Computed values

compound	system	functional	remark	net spin on all the In atoms [electrons]	net spin on all the P atoms [electrons]
zincblende indium phosphide	In-on-P antisite, charge +2, spin 1, about C3v symmetry	PBEsol on HSE06 geometries	the ground state is unsure	1.23	0.77